| Compound | Space group | Method | Remark | V/N [Å3/atom] |
|---|---|---|---|---|
| FeMnCdPb | P4mm | MACE-MPA-0 (machine-learned potential) | doubtful: it relaxed to a cell whose proportions differ from the given one's by over 8% | 18.6 |